Calculated properties

| compound | symmetry | case | functional | remark | ¹⁷O Fermi contact term [MHz] | A$_{dip}$(¹⁷O) (A∥ = A$_{iso}$ + 2A_dip) [MHz] | nuclear quadrupole coupling constant of ¹⁷O [MHz] | integrated spin magnetization in the atom's Voronoi volume [electrons] |
|---|---|---|---|---|---|---|---|---|
| InGaZnO$_{4}$ (IGZO) | P2/m | tungsten substituting for indium neighboring a vacant zinc site, Ga and Zn ordered in rows, charge +2, spin 1/2, on the In site with 6 O at a mean 2.19 Å, about C1 symmetry, nucleus: O with 1 Zn at 1.99 Å and 3 In at 2.16 to 2.18 Å, 2.92 Å from the atom with the most spin | PBEsol on HSE06 geometries | not fully relaxed | -3.86 | -8.53 | -0.04 | 0.051 |